Formula, Symmetry, System, Theory, d_min(Cl-Ni) [Å], d_min(Cl-Si) [Å], Distance from Cl to the nearest ideal Ni lattice site (vacant) [Å]
trinickel silicide, "Pm-3m, cubic", "one Cl atom captured by the Ni monovacancy, Cl next to 4 Ni and 4 Si", DFT (r2SCAN), 2.14, 2.76, 0.67